an O vacancy near the interface of HfO2 on GaN(0001), 1.9 Å into the amorphous HfO2 from interface 2, the N face, (000-1), of GaN against HfO2, at a site bonded to 2 Hf by TASK (remark: one site in one model; a nearby site is lower; a lower state of another sort isn't counted; includes a wider rearrangement of the stack; not converged with the cell's size; a lower structure may be missing; the same calculation in HSE06 missed its lab check) → effective correlation energy U (charge +1) 0.21 eV
interstitial O in amorphous InGaZnO4, at a site where it rests at charge 0 as a peroxide ion, with O bonded to Ga at 1.86 Å, and O bonded to Zn at 2.01 Å, In at 2.15 Å by HSE06 (relaxed in HSE06) (remark: a learned potential made the glass; not checked against measurements, and a related check on crystals missed; one site in one model; includes a lasting rearrangement of the glass; a lower form of another sort isn't counted) → effective correlation energy U -1.17 eV
Ge on Hf's site near the interface of monoclinic HfO2(001) on amorphous SiO2, 0.5 Å into monoclinic HfO2 from interface 2, site bonded to 7 O by HSE (remark: one site in one model; includes a wider rearrangement of the stack; involves a charge at which the stack's own anions bond to each other; this method missed its lab check) → effective correlation energy U (charge +1) -1.15 eV
near-interface As vacancy at Al2O3 on As-terminated GaAs(001), 3.6 Å into the GaAs from interface 1, the upper As-terminated (001) face of GaAs against Al2O3, at a site bonded to 4 Ga by r²SCAN (remark: one site in one model; the defect moves or rebonds away from this site; not converged with the cell's size; the same calculation in HSE06 missed its lab check) → effective correlation energy U (charge -1) 0.64 eV, effective correlation energy U (charge -2) -0.14 eV
near-interface V_Ga, fully strained (pseudomorphic) Al0.25Ga0.75N on GaN(0001), in GaN, 4.2 Å from interface 2 (GaN (000-1), N face, against Al0.25Ga0.75N), 4 N neighbours by HSE (remark: one site in one model; this method missed its lab check) → effective correlation energy U (charge -1) 0.42 eV, effective correlation energy U (charge -2) 0.42 eV
H interstitial near the Si3N4–Si(001) interface, 0.4 Å inside a-Si3N4 from interface 1, coordinated by 1 N (q = +1) or 1 Si (q = -1) by TASK (remark: one site in one model; its rebonding leaves an atom further out short of a bond; its depth differs with its charge; the same calculation in HSE06 missed its lab check) → effective correlation energy U (charge 0) -1.02 eV
oxygen interstitial defect in a-In-Zn-O, In/Zn = 2/1, at a site where it rests at charge 0 as a peroxide ion, with O bonded to In at 2.26 Å, In at 2.31 Å, In at 2.34 Å, and O bonded to In at 2.22 Å, In at 2.33 Å, Zn at 2.47 Å by DD-PBE0 (remark: a learned potential made the glass; not checked against measurements, and a related check on crystals missed; a single hole may be bound too weakly; one site in one model; includes a lasting rearrangement of the glass) → effective correlation energy U -0.71 eV
Si on C's site near the interface of nitrided SiO2 on the polar faces of 4H-SiC, 5.8 Å into the 4H-SiC from interface 2, the C face, (000-1), of 4H-SiC against nitrided SiO2, at a site bonded to 4 Si by HISS (remark: one site in one model; the same calculation in HSE06 missed its lab check) → effective correlation energy U (charge +1) 0.68 eV